Computed values

Formula	Case	Theory	Remark	Core-level W 4f7/2 binding energy (from the Fermi level, calibrated to one measured line) [eV]	Core-level W 4f7/2 binding-energy shift (relative to the substrate's own line) [eV]
clean W(110) surface	surface W atom (bonded to 10 W, and to N of the adsorbate; level with the adsorbate-free surface's top heavy atom) beside intact adsorbed trisilylamine, adsorbed at a surface density of 0.88 × 10¹⁴ per cm²	RPBE ΔSCF on r²SCAN+rVV10 geometries	its lab check passed, but had no case like this; partly dissociated, with a bond stretched by over 18%; at best metastable, as a reacted form is lower	31.30	-0.09